Calculated properties

When Pd on Al's site in wurtzite AlN (P63mc) (charge -3) is calculated with DFT-r2SCAN, the separation between the palladium atom and each of its 2 nearest nitrogen atoms is 2.19 angstrom, the Pd–N stretching force constant for the 2 nearest N neighbors is 5.6 eV/Å², the 3rd to 4th shortest Pd–N interatomic distance is 2.40 angstrom and the k_stretch(Pd–N) for the 3rd–4th nearest N is 2.3 eV/Å².